Calculated properties

Q: What does WC give for PdFe2 [I4/mmm] (on the lattice of Fe2Ni)?
A: The electronic DOS in a window of about ±0.2 eV centered on the Fermi energy is 1.232 states/eV per atom and the average vF is 3.256 10⁵ m/s.

Task: estimate the TPSS result for ZnAg3 [Pm-3m] (remark: doubtful).
Answer: electronic DOS in a window of about ±0.2 eV centered on the Fermi energy 0.265 states/eV per atom and average vF 11.91 10⁵ m/s

Q: What does WC give for AlGa3N2As2 [P3m1]?
A: The electronic DOS in a window of about ±0.2 eV centered on the Fermi energy is 0.150 states/eV per atom.

Q: What does rev-vdW-DF2 give for TaC [P63/mmc]?
A: The electronic DOS in a window of about ±0.2 eV centered on the Fermi energy is 0.424 states/eV per atom and the average vF is 6.280 10⁵ m/s.